Simulation summary

With HSE06 hybrid DFT, we obtain for a (001)-oriented surface of Ca4IrCu [C2/c] (10.6 Å thin film) a computed band gap of 0.0 eV.